Simulation summary

crystal & system & functional & lowest optical phonon at the zone centre (negative if imaginary) [cm⁻¹] \\
\hline
β-silicon nitride & -3% uniaxial strain along [1-100], other dimensions held & GGA-PBE & 161.9 \\